First-principles data

Compound, System, Functional, Remark, Result
adlayer of cod on Si-terminated PtSi(011) (axes b < a < c), "1.58 nm² cell, cod: 1,5-cyclooctadiene", rev-vdW-DF2, "not checked against measurements; a forced packing, past saturation", "mean energy of adsorption per adsorbed species at 3.8 nm⁻² (more negative = stronger binding, zero = unbound) -1.05 eV"
C₆H₆ adlayer on the Si-terminated WSi₂(112) surface (tetragonal phase), 1.66 nm² cell, RPBE//rev-vdW-DF2, not checked against measurements, "mean energy of adsorption per adsorbed species at 0.6 nm⁻² (more negative = stronger binding, zero = unbound) 0.12 eV; mean energy of adsorption per adsorbed species at 1.2 nm⁻² (more negative = stronger binding, zero = unbound) 0.15 eV; mean energy of adsorption per adsorbed species at 1.8 nm⁻² (more negative = stronger binding, zero = unbound) 0.35 eV; mean energy of adsorption per adsorbed species at 2.4 nm⁻² (more negative = stronger binding, zero = unbound) 0.47 eV"
adlayer of chd on Ru/Si-terminated CsCl-type RuSi(110), "1.7 nm² cell, chd: 1,3-cyclohexadiene", RPBE//rev-vdW-DF2, "not checked against measurements; at best metastable in rev-vdW-DF2; a forced packing, past saturation", "mean energy of adsorption per adsorbed species at 4.1 nm⁻² (more negative = stronger binding, zero = unbound) 1.29 eV"
CO* on Al/Sc-terminated Al₃Sc(111), 1.16 nm² cell, rev-vdW-DF2, not checked against measurements, "mean energy of adsorption per adsorbed species at 3.4 nm⁻² (more negative = stronger binding, zero = unbound) -1.16 eV; mean energy of adsorption per adsorbed species at 5.2 nm⁻² (more negative = stronger binding, zero = unbound) -1.10 eV; mean energy of adsorption per adsorbed species at 6.9 nm⁻² (more negative = stronger binding, zero = unbound) -1.02 eV; mean energy of adsorption per adsorbed species at 8.6 nm⁻² (more negative = stronger binding, zero = unbound) -0.93 eV; mean energy of adsorption per adsorbed species at 10.3 nm⁻² (more negative = stronger binding, zero = unbound) -0.87 eV"
"1,3-CHD/Ru(101̄5)", "1.69 nm² cell, chd: 1,3-cyclohexadiene", r2SCAN+rVV10//rev-vdW-DF2, "not checked against measurements; at best metastable in rev-vdW-DF2; a forced packing, past saturation", "mean energy of adsorption per adsorbed species at 4.1 nm⁻² (more negative = stronger binding, zero = unbound) -1.62 eV"
an adlayer of CH3 on Hf/N-terminated HfN(100), 1.03 nm² cell, optB88-vdW//rev-vdW-DF2, not checked against measurements, "mean energy of adsorption per adsorbed species at 9.7 nm⁻² (more negative = stronger binding, zero = unbound) -2.15 eV; mean energy of adsorption per adsorbed species at 10.7 nm⁻² (more negative = stronger binding, zero = unbound) -1.93 eV"
adlayer of NO on the Si-terminated (110) surface of Mo₅Si₃, 1.01 nm² cell, rev-vdW-DF2, not checked against measurements; at best metastable in rev-vdW-DF2; lies above a mixture of thinner and denser layers in rev-vdW-DF2, "mean energy of adsorption per adsorbed species at 8.0 nm⁻² (more negative = stronger binding, zero = unbound) -1.98 eV"
AlCl* on Al/Ir-terminated IrAl(110), 1.02 nm² cell, RPBE//rev-vdW-DF2, "not checked against measurements; the surface itself rearranges; a forced packing, past saturation", "mean energy of adsorption per adsorbed species at 10.8 nm⁻² (more negative = stronger binding, zero = unbound) -1.73 eV"